1. BaB2HfO6 (R-3), +1% uniaxial strain along [11-20]: r2SCAN meta-GGA strain energy E_s 0.762 meV per atom, uniaxial stress (tension positive) 1.899 GPa
2. BaGeSb (P-6m2), on the lattice of BaGeAs: r²SCAN-L calculated energy band gap 0.00 eV
3. Cu3In (#221): r²SCAN+rVV10 calculated energy band gap 0.00 eV
4. MnSn (#198): DFT-LDA N(E) within ~0.2 eV of E_F 0.960 states/eV per atom, spin polarisation in the vicinity of the Fermi level -45.69 %, maximum local spin moment 3.585 Bohr magnetons
5. Zr3Ag2PdAl3 (#189): DFT (PBEsol) ρ 6.955 g cm⁻³, ⟨d_NN⟩ 2.666 Å, unit-cell parameter a 6.737 Å, lattice constant c 4.111 Å, average distance from the Ag site to its 9 nearest neighbors 2.796 Å
6. CaYSe2 (#123): DFT-LDA (remark: without LO-TO splitting) highest phonon wavenumber at q = 0 (without LO–TO splitting) 243 cm^-1
7. MgCd7SSe7 (#156), -0.5% biaxial strain in the (0001) plane: DFT (PBEsol) calculated energy band gap 0.66 eV
8. Ge6SiC (#160), +1% uniaxial strain along [0001]: MS-B86bl N(E) within ~0.2 eV of E_F 0.061 states/eV per atom